{"formula": "NbV2Sn6", "sg": "#21", "xc": "SOGGA", "remark": "doubtful: it includes the strain energy of another functional's geometry", "formation energy [eV per atom]": -0.08}
{"formula": "Cs2PtTe2", "sg": "#71", "xc": "MACE-MPA-0 (machine-learned potential)", "formation energy [eV per atom]": -0.85}
{"formula": "MoZrN2", "sg": "#187", "xc": "RPA@r²SCAN", "formation energy [eV per atom]": -0.89}
{"formula": "BaAg2ZnSi", "sg": "#44", "xc": "DFT-HSE06", "formation energy [eV per atom]": -0.14}
{"formula": "Hf3TiSe7Te", "sg": "#156", "xc": "PET-MAD-S 1.6 (machine-learned potential)", "remark": "doubtful: it includes the strain energy of another functional's geometry", "formation energy [eV per atom]": -1.42}
{"formula": "cobalt monoboride", "sg": "#141", "xc": "DFT (LDA)", "remark": "doubtful: it includes the strain energy of another functional's geometry", "formation energy [eV per atom]": -0.47}
{"formula": "Sc2Ru4GaSn", "sg": "#123", "xc": "PET-MAD-S 1.6 (machine-learned potential)", "formation energy [eV per atom]": -0.53}
{"formula": "TaNbFe", "sg": "#69", "xc": "SevenNet-l3i5 (machine-learned potential)", "formation energy [eV per atom]": -0.12}